Calculated properties

1. (001)-oriented MnFe4SiB2 surface (I4/mcm), top layer Si, then 2 Fe and, on the other side, top layer 2 Fe, then MnB2: r2SCAN meta-GGA surface energy γ̄ (mean of top and bottom surfaces) 2.53 J/m², average of the principal surface stresses (mean of both faces, tension positive) 2.3 N/m